rVV10 gives orthorhombic GeAsSe in Pnna, no. 52 (uniaxial [010] strain of +0.75%) an E(ε) − E(0) of 0.214 meV atom⁻¹ and a σ (uniaxial, tension positive) of 0.342 GPa.

PBEsol+D3(BJ) gives rhombohedral GaAl$_{3}$P$_{2}$Bi$_{2}$ in R3m, no. 160 (+0.75% biaxial strain parallel to (0001)) an E(ε) − E(0) of 1.074 meV atom⁻¹ and a ⟨σ$_{∥}$⟩ (tension positive) of 0.875 GPa.

SevenNet-l3i5 (machine-learned potential) gives trigonal Mg$_{2}$SiO$_{4}$ in P$\bar{3}$m1, no. 164 (uniaxial strain ∥ [1$\bar{1}$00]: +2.4%, transverse dimensions constant) an E(ε) − E(0) of 2.950 meV atom⁻¹ and a σ (uniaxial, tension positive) of 3.497 GPa.

PBEsol gives orthorhombic Sr$_{2}$HfS$_{4}$ in Pbam, no. 55 (uniaxial [010] strain of +1%) an E(ε) − E(0) of 0.354 meV atom⁻¹ and a σ (uniaxial, tension positive) of 0.461 GPa.

MACE-MPA-0+D3(BJ) (machine-learned potential) gives trigonal K$_{2}$CuIrH$_{6}$ in P$\bar{3}$m1, no. 164 (+0.5% biaxial strain parallel to (0001)) an E(ε) − E(0) of 0.137 meV atom⁻¹ and a ⟨σ$_{∥}$⟩ (tension positive) of 0.316 GPa.

LDA predicts that Fe3Ga in Immm (-1% uniaxial strain along [010]) (remark: doubtful) has an E(ε) − E(0) of 0.394 meV atom⁻¹ and a σ (uniaxial, tension positive) of -1.002 GPa.

PET-OMAD-S+D3(BJ) (machine-learned potential) gives trigonal Ga$_{6}$Se$_{5}$S in P3m1, no. 156 (uniaxial [1$\bar{1}$00] strain of +1.6%) an E(ε) − E(0) of 1.589 meV atom⁻¹ and a σ (uniaxial, tension positive) of 1.389 GPa.

PBEsol+D3 predicts that delta-GaSe in P6$_{3}$mc, no. 186 (uniaxial [11$\bar{2}$0] strain of -1%) has an E(ε) − E(0) of 0.719 meV atom⁻¹ and a σ (uniaxial, tension positive) of -0.900 GPa.